Within PBE0-D3(BJ)//ωB97X-D3(BJ), the vapor-phase elimination of atomic F from C2F5Br to give CF2BrCF2 (parent molecule: bromopentafluoroethane) (remark: not checked against measurements) is found to have a BDE(0 K) of 5.08 eV.

Within r2SCAN-D4//ωB97X-D3(BJ), the gas-phase dissociation Cu(OMe)2 → Cu(OMe) + OCH3 (remark: not checked against measurements; the double hybrid and the other functionals disagree) is found to have a BDE(0 K) of 3.02 eV.

the gas-phase dissociation nBu → 1-C4H8 + H (parent molecule: butyl radical) was studied in PBE0-D3(BJ)//ωB97X-D3(BJ) (remark: not checked against measurements), where its BDE(0 K) equals 1.50 eV.

Within ωB97M-V//ωB97X-D3(BJ), the gas-phase dissociation MgMe → Mg + CH3 (remark: not checked against measurements) is found to have a BDE(0 K) of 0.92 eV.

Within PBE0-D3(BJ)//ωB97X-D3(BJ), the gas-phase dissociation MoO2(NEt2) → MoO(NEt2) + O (remark: not checked against measurements) is found to have a BDE(0 K) of 6.41 eV.

the gas-phase dissociation SnMeCl2 → SnCl2 + CH3 was studied in ωB97M-V//ωB97X-D3(BJ) (remark: not checked against measurements), where its BDE(0 K) equals 0.97 eV.

the gas-phase dissociation GaH(NMe3) → Ga(NMe3) + H was studied in B2GP-PLYP-D3(BJ)//ωB97X-D3(BJ) (remark: not checked against measurements), where its BDE(0 K) equals 2.81 eV.

B(NH2)2(g) dissociating to B(NH2)(g) and NH2(g) was studied in B2GP-PLYP-D3(BJ)//ωB97X-D3(BJ) (remark: not checked against measurements), where its BDE(0 K) equals 3.98 eV.

the reaction ScBr(g) → Sc(g) + Br(g) was studied in ωB97M-V//ωB97X-D3(BJ) (remark: not checked against measurements; includes a large, rough spin-orbit shift; a ground state's spin is unsure), where its BDE(0 K) equals 3.69 eV.

the gas-phase dissociation InCl3(py) → InCl3 + pyridine (py: pyridine) was studied in PBE0-D3(BJ)//ωB97X-D3(BJ) (remark: not checked against measurements), where its BDE(0 K) equals 1.40 eV.

Within B2GP-PLYP-D3(BJ)//ωB97X-D3(BJ), the gas-phase dissociation 1-C6H12 → nPr + allyl (parent molecule: 1-hexene, allyl: allyl radical) (remark: not checked against measurements) is found to have a BDE(0 K) of 3.05 eV.

GaCl2(OH)(g) dissociating to GaCl2(g) and OH(g) was studied in CCSD(T)//ωB97X-D3(BJ) (remark: not checked against measurements), where its BDE(0 K) equals 4.35 eV.

the gas-phase dissociation InMeEt → InEt + CH3 was studied in CCSD(T)//ωB97X-D3(BJ) (remark: not checked against measurements), where its BDE(0 K) equals 1.08 eV.

the gas-phase dissociation Hf(NMe2)2(OiPr) → Hf(NMe2)(OiPr) + NMe2 was studied in ωB97M-V//ωB97X-D3(BJ) (remark: not checked against measurements), where its BDE(0 K) equals 3.64 eV.

Al(NCO)3(g) dissociating to Al(NCO)2(g) and NCO(g) was studied in CCSD(T)//ωB97X-D3(BJ) (remark: not checked against measurements), where its BDE(0 K) equals 5.35 eV.

the vapor-phase elimination of atomic H from SnH2I to give SnHI was studied in B2GP-PLYP-D3(BJ)//ωB97X-D3(BJ) (remark: not checked against measurements), where its BDE(0 K) equals 1.49 eV.

the gas-phase dissociation ZnMe2(NHMe2) → ZnMe2 + HNMe2 was studied in B2GP-PLYP-D3(BJ)//ωB97X-D3(BJ) (remark: not checked against measurements), where its BDE(0 K) equals 0.39 eV.

Within CCSD(T)//ωB97X-D3(BJ), the vapor-phase elimination of atomic I from SnCl3I to give SnCl3 (remark: not checked against measurements) is found to have a BDE(0 K) of 2.43 eV.

the gas-phase dissociation iPr-fmd → (CH3)2CHNCHN + iPr (parent molecule: the neutral radical of the N,N'-diisopropylformamidinato ligand) was studied in B2GP-PLYP-D3(BJ)//ωB97X-D3(BJ) (remark: not checked against measurements), where its BDE(0 K) equals 3.20 eV.

the vapor-phase elimination of atomic O from OsO3F to give OsO2F was studied in r2SCAN-D4//ωB97X-D3(BJ) (remark: not checked against measurements), where its BDE(0 K) equals 4.32 eV.

the gas-phase dissociation MoCl2(OEt) → MoCl2 + OEt was studied in r2SCAN-D4//ωB97X-D3(BJ) (remark: not checked against measurements; a structure keeps a stray imaginary mode), where its BDE(0 K) equals 3.78 eV.

the gas-phase dissociation Et2O → CH3CHOCH2CH3 + H (parent molecule: diethyl ether) was studied in PBE0-D3(BJ)//ωB97X-D3(BJ) (remark: not checked against measurements), where its BDE(0 K) equals 3.82 eV.

Within r2SCAN-D4//ωB97X-D3(BJ), IrI(CO)(g) dissociating to IrI(g) and CO(g) (remark: not checked against measurements; a ground state's spin is unsure) is found to have a BDE(0 K) of 2.83 eV.

the gas-phase dissociation TiMeCl2 → TiMeCl + Cl was studied in CCSD(T)//ωB97X-D3(BJ) (remark: not checked against measurements), where its BDE(0 K) equals 4.90 eV.

Within PBE0-D3(BJ)//ωB97X-D3(BJ), the gas-phase dissociation HfCl2(NMe2)2 → HfCl2(NMe2) + NMe2 (remark: not checked against measurements) is found to have a BDE(0 K) of 4.01 eV.

Within PBE0-D3(BJ)//ωB97X-D3(BJ), the gas-phase dissociation ZnMe(NCO) → Zn(NCO) + CH3 (remark: not checked against measurements) is found to have a BDE(0 K) of 3.23 eV.

the gas-phase dissociation SiBr(NMe2)2 → SiBr(NMe2) + NMe2 was studied in ωB97M-V//ωB97X-D3(BJ) (remark: not checked against measurements), where its BDE(0 K) equals 1.82 eV.

the gas-phase dissociation BMe2(NEtMe) → BMe2 + NEtMe was studied in ωB97M-V//ωB97X-D3(BJ) (remark: not checked against measurements), where its BDE(0 K) equals 5.29 eV.

the gas-phase dissociation MgH(iPr) → MgH + iPr was studied in PBE0-D3(BJ)//ωB97X-D3(BJ) (remark: not checked against measurements), where its BDE(0 K) equals 1.96 eV.

Within r2SCAN-D4//ωB97X-D3(BJ), the vapor-phase elimination of atomic H from SiH2(OSiH3) to give SiH(OSiH3) (remark: not checked against measurements) is found to have a BDE(0 K) of 2.69 eV.

Within CCSD(T)//ωB97X-D3(BJ), the gas-phase dissociation nPrOH → C2H5 + CH2OH (parent molecule: 1-propanol) (remark: not checked against measurements) is found to have a BDE(0 K) of 3.63 eV.

Within B2GP-PLYP-D3(BJ)//ωB97X-D3(BJ), the gas-phase dissociation PdMe → Pd + CH3 (remark: not checked against measurements) is found to have a BDE(0 K) of 1.79 eV.